| Compound | Symmetry | Functional | Mean electron mass [electron masses] |
|---|---|---|---|
| Hf3GeO8 | Pmmm | DFT-PBEsol | 0.35 |